{"compound": "RbSrBiBr6", "space_group": "P-31c", "method": "r2SCAN+rVV10", "hole mass (in the ab plane) [m_e]": 17, "hole mass (along c) [m_e]": 21}